Crystal & Space group & Method & Remark & E_form [eV per atom] & expt. \\
\hline
tetragonal Sr2RuFeO6 & P4/mmm, No. 123 & DFT-PBE & doubtful: it includes the strain energy of another functional's geometry & -1.89 & - \\
tetragonal YSi2TaO8 & I-4m2, No. 119 & DFT (LDA) & doubtful: it includes the strain energy of another functional's geometry & -3.30 & - \\
trigonal MgHg5S3Se3 & P3m1, No. 156 & TPSS & doubtful: it includes the strain energy of another functional's geometry & -0.34 & - \\
cubic ZrTiO4 & F-43m, No. 216 & DFT-PBEsol & - & -3.13 & ZrTiO4 (Pbcn): formation enthalpy = -2024.1 kJ/mol, or -3.4964 eV/atom (298 K) \\
tetragonal SrCaTi2O6 & I4mm, No. 107 & DFT-r2SCAN & - & -3.46 & - \\
In3PSb2 & I4/mmm & revPBE & doubtful: it includes the strain energy of another functional's geometry & 0.08 & - \\
monoclinic Mg3Zn5Se8 & Pm, No. 6 & DFT-r2SCAN & - & -1.07 & - \\
rhombohedral Li2Cu & R3m, No. 160 & DFT-PBE & - & 0.02 & - \\